Calculations on wurtzite GaN with 8.33% Mg on the cation sublattice and 8.33% O on the anion sublattice (zero stress, one Ga44Mg4N44O4 special quasirandom structure (SQS)) with DFT-r2SCAN (remark: the same calculation in r2SCAN+rVV10 missed its lab check) yield an ε∞ (E ⊥ c) of 5.18 and an ε∞ parallel to c of 5.32.